| formula | space group | method | ΔEf [eV/atom] |
|---|---|---|---|
| rhombohedral Al₄Co₂Rh | R3̄m | DFT-r2SCAN | -0.57 |